{"formula": "ReSbO6", "sg": "P21/m", "xc": "r2SCAN", "volume [Å³/atom]": 12.3}
{"formula": "ScFeNi2C", "sg": "P4/mmm", "xc": "r2SCAN", "volume [Å³/atom]": 11.5}
{"formula": "Sr5Zn", "sg": "C2/m", "xc": "r2SCAN", "volume [Å³/atom]": 47.4}
{"formula": "K3Tl4InI8", "sg": "R-3m", "xc": "r2SCAN+rVV10", "volume [Å³/atom]": 42.4}
{"formula": "Y5Ir4Si14", "sg": "P21/c", "xc": "r2SCAN", "volume [Å³/atom]": 17.3}
{"formula": "Sr2Fe4CP3", "sg": "Amm2", "xc": "r2SCAN", "volume [Å³/atom]": 16.5}
{"formula": "SrCa2LaAg4", "sg": "R-3m", "xc": "r2SCAN", "volume [Å³/atom]": 26.9}
{"formula": "ordered HfCuGe0.5Si0.5As", "sg": "P-4m2", "xc": "r2SCAN", "volume [Å³/atom]": 16.1}
{"formula": "LiSr2Nb3O10", "sg": "C2", "xc": "r2SCAN", "volume [Å³/atom]": 13.4}
{"formula": "YScSbTe", "sg": "R3m", "xc": "r2SCAN+rVV10", "volume [Å³/atom]": 27.4}
{"formula": "Hf2Cr4Si5", "sg": "Ibam", "xc": "r2SCAN", "volume [Å³/atom]": 13.7}
{"formula": "SrPd", "sg": "P63/mmc", "xc": "r2SCAN", "volume [Å³/atom]": 28.1}
{"formula": "C24H32N2O4", "sg": "P-1", "xc": "r2SCAN+rVV10", "volume [Å³/atom]": 8.2}
{"formula": "HgSb2S4", "sg": "C2/m", "xc": "r2SCAN+rVV10", "volume [Å³/atom]": 25.0}
{"formula": "Cs3BaSr2Cl9", "sg": "P-3m1", "xc": "r2SCAN+rVV10", "volume [Å³/atom]": 37.8}
{"formula": "Sb2O2(Se2O5)(SeO3)2", "sg": "Pc", "xc": "r2SCAN", "volume [Å³/atom]": 14.1}
{"formula": "La2Pt6Ge", "sg": "C2/m", "xc": "r2SCAN", "volume [Å³/atom]": 19.1}
{"formula": "AgGa5Te8", "sg": "P-42m", "xc": "r2SCAN+rVV10", "volume [Å³/atom]": 30.7}
{"formula": "Tl2CaUTe4", "sg": "P2/m", "xc": "r2SCAN+rVV10", "volume [Å³/atom]": 34.9}
{"formula": "BaF3", "sg": "R-3m", "xc": "r2SCAN", "volume [Å³/atom]": 15.1}
{"formula": "BaInOsO6", "sg": "P312", "xc": "r2SCAN", "volume [Å³/atom]": 15.9}
{"formula": "Rb2CaSn2Se4", "sg": "C2/m", "xc": "r2SCAN+rVV10", "volume [Å³/atom]": 31.2}
{"formula": "Nb4H3S8", "sg": "P-6m2", "xc": "r2SCAN+rVV10", "volume [Å³/atom]": 16.1}
{"formula": "Y3Mg3RhCuZn", "sg": "P-6", "xc": "r2SCAN", "volume [Å³/atom]": 21.6}
{"formula": "CaSc2Ga6", "sg": "P6/mmm", "xc": "r2SCAN", "volume [Å³/atom]": 18.7}
{"formula": "Cs2MoBrCl6", "sg": "P-1", "xc": "r2SCAN+U+rVV10", "volume [Å³/atom]": 31.6}
{"formula": "Ca2ScSbO6", "sg": "P21/c", "xc": "r2SCAN", "volume [Å³/atom]": 12.2}
{"formula": "ordered Zr0.5Ti1.5Ni", "sg": "C2/m", "xc": "r2SCAN", "volume [Å³/atom]": 15.6}
{"formula": "CsLiNpTe3", "sg": "Cmcm", "xc": "r2SCAN+rVV10", "volume [Å³/atom]": 35.8}
{"formula": "K2AgRhF6", "sg": "Fm-3m", "xc": "r2SCAN", "volume [Å³/atom]": 15.9}
{"formula": "FeCo6Ge", "sg": "P-6m2", "xc": "r2SCAN", "volume [Å³/atom]": 11.2}
{"formula": "Ba4Mn3TiO12", "sg": "R-3m", "xc": "r2SCAN+U", "volume [Å³/atom]": 12.9}